Simulation summary

DFT (LDA) predicts that CrInO3 in Pna21, #33 (+2.4% biaxial strain in the (100) plane) has a theoretical band gap of 0.21 eV.

DFT (r2SCAN) gives Sn6SeTe5 in P2/m, #10 a theoretical band gap of 0.00 eV.

DFT (PBEsol) predicts that Nb2CO in R-3m (-1% uniaxial strain along [1-100]) has a theoretical band gap of 0.00 eV.

hybrid DFT (HSE06) predicts that PtSnS3Se in P3m1, #156 (-2.4% biaxial strain in the (0001) plane) has a theoretical band gap of 1.25 eV.